First-principles data

formula & symmetry & method & hole mass (harmonic mean over directions) [m_e] \\
\hline
LiTiRuP & F4̄3m, no. 216 & LDA & 0.783 \\